Calculated properties

| crystal | space group | functional | calculated lowest direct energy gap with spin–orbit effects [eV] |
|---|---|---|---|
| AgCaLaSeTe2 | Cmcm, No. 63 | r²SCAN+rVV10 | 1.32 |
| BrINbSe2 | P-1, No. 2 | r²SCAN+rVV10 | 1.16 |
| K3O6Se2Tl | P-3, No. 147 | r2SCAN | 3.35 |
| Br6InPbY | P-31c, No. 163 | r²SCAN+rVV10 | 2.64 |
| AsSbTe3 | Pnma, No. 62 | r²SCAN+rVV10 | 0.53 |
| F8ThZr | P2_1/c, No. 14 | r2SCAN | 6.68 |
| Bi2InRb3 | Ibam, No. 72 | r²SCAN+rVV10 | 0.07 |
| K3PaS8 | I-42m, No. 121 | r²SCAN+rVV10 | 1.57 |